Crystal; Space group; Case; Method; Remark; Result
(11-20) ordered Mg0.2Zn0.8S surface; R3m, #160; 7.8 Å slab; DFT-PBE; -; calculated band gap 2.7 eV
(110) La2CuSi surface; P4/mmm, #123; 7.7 Å slab; DFT-PBE; -; density of states within about 0.2 eV of the Fermi level 0.942 states/eV per atom
(11-20) Li2Si surface; R-3m, #166; 8.6 Å slab; DFT-PBEsol; -; work function 3.3 eV
TiIn3O6; R3; -; MACE-MPA-0 (machine-learned potential); -; bulk modulus 143 GPa
NiBr2; -; sheet; DFT-PBEsol; -; electron affinity 5.1 eV
InAlS3; P63/mmc; (10-10) surface, 6.8 Å film; HSE06@PBE; -; ionization potential 6.5 eV
(11-20) 2H-LiNbS2 surface; -; 6.7 Å slab; DFT (LDA); -; ionization potential 4.1 eV
Sc4InN5; I4/m; (001) surface, 6.8 Å film; PET-OMAD-S (machine-learned potential); -; surface energy 1.2 J/m²
BaHfAl4; R3m, #160; neutral antisite aluminum on the hafnium sublattice, 24-atom supercell at +1% (111) epitaxial strain; DFT-PBE; -; "mean outward shift of the defect site's first shell of neighbours 0.057 Å; largest shift of a host atom 0.417 Å"
NaAuO2; C2/m; -; MACE-MPA-0 (machine-learned potential); -; formation energy -0.9 eV per atom
Si7C; Cm, #8; neutral antisite carbon on the silicon sublattice (site 6 of 7), carbon-rich, 32 atoms/cell; PET-OMat-S (machine-learned potential); -; formation energy 2.6 eV
PdPtGeSi; Pm, #6; -; DFT-r2SCAN; doubtful: it includes the strain energy of another functional's geometry; energy of mixing from Pt2GeSi and Pd2GeSi in the Pmc21 structure -12.67 meV/atom
(100) ThSbTe surface; P4/nmm, #129; 4.4 Å slab; PET-OMat-S (machine-learned potential); -; surface energy 0.6 J/m²
ordered Hf0.5Zr0.5S2; P2/m, #10; 2D sheet, layer number N = 1; PBE+D3(BJ); -; "mean distance to the nearest neighbour 2.548 Å; height between the outermost atoms 2.918 Å; lattice constant a 3.632 Å; lattice constant b 6.286 Å"
ordered PtGe0.5Si0.5; Cm, #8; -; DFT-r2SCAN; -; calculated band gap 0.0 eV
ordered Hf0.5Zr0.5C; P4/mmm, #123; neutral missing zirconium atom, 32-atom supercell, elemental reference states; PET-OMat-S (machine-learned potential); -; formation energy 8.8 eV
Mg4GeSiO8; P3m1; neutral Si-on-Mg antisite (site 1 of 2), 28-atom cell; DFT-PBEsol; -; "mean outward shift of the defect site's first shell of neighbours 0.117 Å; largest shift of a host atom 0.315 Å"
orthorhombic platinum silicide; -; zinc substitutional on platinum, 6.25% Zn-doped; DFT (LDA); -; "lattice constant a 5.559 Å; lattice constant b 3.598 Å; lattice constant c 5.905 Å; mean distance from the doped site to its 10 nearest neighbours 2.642 Å; change in volume per atom 0.028 %"
VN (vanadium nitride); F-43m, #216; (110) surface, 13.8 Å slab; r2SCAN+rVV10; -; density of states within about 0.2 eV of the Fermi level 0.763 states/eV per atom
TaNb2C3; P2/m; neutral Nb vacancy (site 3 of 3), 24-atom cell, from the pure elements; r2SCAN+SOC; doubtful: it includes the strain energy of another functional's geometry; formation energy 4.6 eV
(11-20) GeSi4C surface; P3m1, #156; 7.3 Å slab; DFT-r2SCAN; -; work function 5.0 eV
(111) L12 AuCu3 surface; -; 12.9 Å slab; DFT-PBEsol; -; density of states within about 0.2 eV of the Fermi level 0.275 states/eV per atom
NbMoSe4; Cm; sheet, 1 layer; DFT (LDA); -; density of states within about 0.2 eV of the Fermi level 0.638 states/eV per atom
TiSnSe4; P2/m; sheet, 1 layer; DFT (LDA); -; density of states within about 0.2 eV of the Fermi level 0.213 states/eV per atom